First-principles data

Hf$_{2}$Ti$_{4}$In$_{3}$(100) [C2/m, no. 12], 20.7 Å film by r²SCAN → D(E) averaged from about 0.2 eV below to about 0.2 eV above E$_{F}$ 0.843 states/eV per atom
HfNb$_{2}$Mo [P4/mmm, no. 123] by HSE06 → D(E) averaged from about 0.2 eV below to about 0.2 eV above E$_{F}$ 0.955 states/eV per atom, mean magnitude of the group velocity on the Fermi surface 4.972 10⁵ m/s
Cd4Zn2SeTe5 [P1], Al substituting for Cd (site 3 of 4), 1 in 8 by r²SCAN → a 4.470 Å, length of lattice vector b 7.313 Å, lattice parameter c 11.88 Å, average nearest-neighbor distance at the 4-coordinate dopant site 2.720 Å, ΔV$_{atom}$/V$_{atom}$ -0.090 %
Y2Pt6Al, (001) film, about 12 Å thick (on the ordered crystal's own axes), with Cu for the outermost Pt by AM05 → work function 3.8 eV
CoPtNiSi₆ [P3m1, trigonal] by HSE06 → D(E) averaged from about 0.4 eV below to about 0.4 eV above E$_{F}$ 0.137 states/eV per atom
Sr$_{5}$Au$_{2}$Ga [Fmmm, no. 69], Hg$_\text{Ga}$, 1 in 4 by rev-vdW-DF2 (remark: doubtful: it includes the strain energy of another functional's geometry) → substitutional energy -0.4 eV
LaPd8In2 [P-1] by HSE06 → calculated energy band gap 0.0 eV
LaYInGa, (110) thin film, about 8 Å thick, with Tl for the outermost In by MGGAC → D(E) averaged from about 0.2 eV below to about 0.2 eV above E$_{F}$ 1.011 states/eV per atom